{"compound": "V4SiSnC2", "space_group": "P-6m2", "system": "on the lattice of V4GaSnC2", "method": "r2SCAN", "remark": "without LO-TO splitting", "top optical phonon [cm-1]": 646}
{"compound": "LiAlI4", "space_group": "I-4", "method": "N12", "remark": "doubtful: it relaxed to a cell whose proportions differ from the given one's by over 8%; without LO-TO splitting", "top optical phonon [cm-1]": 338}
{"compound": "Ga3AlPAs3", "space_group": "Pmm2", "method": "PBEsol", "remark": "without LO-TO splitting", "top optical phonon [cm-1]": 412}
{"compound": "Cd2Ta2O7", "space_group": "Fd-3m", "method": "r2SCAN", "remark": "without LO-TO splitting", "top optical phonon [cm-1]": 922}
{"compound": "Ti3MoSi2Ge2", "space_group": "Pmm2", "method": "PET-OMAD-S (machine-learned potential)", "remark": "without LO-TO splitting", "top optical phonon [cm-1]": 419}
{"compound": "CdCuOS", "space_group": "P4/nmm", "system": "-1.5% biaxial strain in the (100) plane", "method": "PBEsol", "remark": "without LO-TO splitting", "top optical phonon [cm-1]": 593}
{"compound": "Hf4PtPd", "space_group": "P4/mmm", "method": "PBEsol", "remark": "without LO-TO splitting", "top optical phonon [cm-1]": 175}
{"compound": "Mo2GaC MAX phase", "space_group": "P63/mmc", "system": "+2% uniaxial strain along [1-100]", "method": "HSE06", "remark": "without LO-TO splitting", "top optical phonon [cm-1]": 632}
{"compound": "TaIr5", "space_group": "C2/m", "system": "on the lattice of TaPt5", "method": "MACE-MPA-0 (machine-learned potential)", "remark": "without LO-TO splitting", "top optical phonon [cm-1]": 124}
{"compound": "yttrium disilicide", "space_group": "P6/mmm", "system": "-0.8% uniaxial strain along [0001]", "method": "SOGGA", "remark": "without LO-TO splitting", "top optical phonon [cm-1]": 426}
{"compound": "Rb2Ba2BiSb", "space_group": "P-4m2", "system": "on the lattice of K2Ba2BiSb", "method": "PBE0", "remark": "without LO-TO splitting", "top optical phonon [cm-1]": 117}
{"compound": "Bi2OS2", "space_group": "P4/nmm", "system": "+1% biaxial strain in the (001) plane", "method": "r2SCAN+D3(BJ)", "remark": "without LO-TO splitting", "top optical phonon [cm-1]": 477}
{"compound": "CoSnF6", "space_group": "R-3", "method": "r2SCAN", "remark": "without LO-TO splitting", "top optical phonon [cm-1]": 600}
{"compound": "Ta3Cu2", "space_group": "I4/mmm", "method": "r2SCAN", "remark": "without LO-TO splitting", "top optical phonon [cm-1]": 203}
{"compound": "RbNiH", "space_group": "Cmcm", "method": "r2SCAN", "remark": "without LO-TO splitting", "top optical phonon [cm-1]": 1514}
{"compound": "Ba3Sr3As4P2", "space_group": "P-62m", "method": "MACE-MPA-0 (machine-learned potential)", "remark": "without LO-TO splitting", "top optical phonon [cm-1]": 313}
{"compound": "C2HgN2Se2", "space_group": "P21/c", "method": "HSE06+D3", "remark": "without LO-TO splitting", "top optical phonon [cm-1]": 2284}
{"compound": "PtNO2F6", "space_group": "Cmmm", "system": "at 6 GPa", "method": "rVV10", "remark": "without LO-TO splitting", "top optical phonon [cm-1]": 2323}
{"compound": "L12 NbCo3", "space_group": "Pm-3m", "method": "r2SCAN", "remark": "without LO-TO splitting", "top optical phonon [cm-1]": 273}
{"compound": "LiPd2Au9", "space_group": "P-3m1", "method": "r2SCAN", "remark": "without LO-TO splitting", "top optical phonon [cm-1]": 275}
{"compound": "Cs2MgH4", "space_group": "I4/mmm", "system": "+1.2% biaxial strain in the (100) plane", "method": "r2SCAN", "remark": "without LO-TO splitting", "top optical phonon [cm-1]": 1033}
{"compound": "BeAg2GeTe3Se", "space_group": "P1", "system": "+3% biaxial strain in the (001) plane", "method": "HSE06", "remark": "without LO-TO splitting", "top optical phonon [cm-1]": 461}
{"compound": "Y3CuZrS7", "space_group": "P63mc", "method": "r2SCAN", "remark": "without LO-TO splitting", "top optical phonon [cm-1]": 397}
{"compound": "GaAlN2", "space_group": "Cm", "system": "+1.5% uniaxial strain along [100]", "method": "PBEsol", "remark": "without LO-TO splitting", "top optical phonon [cm-1]": 694}
{"compound": "ordered Ba0.25Ca0.75S", "space_group": "Cmmm", "system": "+3% shear strain between [001] and [100]", "method": "r2SCAN", "remark": "without LO-TO splitting", "top optical phonon [cm-1]": 282}
{"compound": "Na2CdHfSe2Te2", "space_group": "Fmm2", "method": "r2SCAN", "remark": "without LO-TO splitting", "top optical phonon [cm-1]": 227}
{"compound": "HgHfF6", "space_group": "Fm-3m", "method": "PBEsol", "remark": "without LO-TO splitting", "top optical phonon [cm-1]": 642}
{"compound": "krypton", "space_group": "Pm-3n", "system": "at 6 GPa", "method": "optPBE-vdW", "remark": "without LO-TO splitting", "top optical phonon [cm-1]": 181}
{"compound": "KHBr2", "space_group": "R-3m", "system": "-3.6% uniaxial strain along [1-100]", "method": "HSE06", "remark": "doubtful: the cell may not be fully relaxed; without LO-TO splitting", "top optical phonon [cm-1]": 700}
{"compound": "Ir3Ni3Ge2Si", "space_group": "P-62m", "method": "MACE-MPA-0 (machine-learned potential)", "remark": "without LO-TO splitting", "top optical phonon [cm-1]": 358}
{"compound": "Sr2SnI6", "space_group": "C2/m", "system": "+3% biaxial strain in the (001) plane", "method": "LDA", "remark": "without LO-TO splitting", "top optical phonon [cm-1]": 147}
{"compound": "Ir2PdLi3", "space_group": "Cmmm", "system": "on the lattice of Ir2PdZn3", "method": "r2SCAN", "remark": "without LO-TO splitting", "top optical phonon [cm-1]": 489}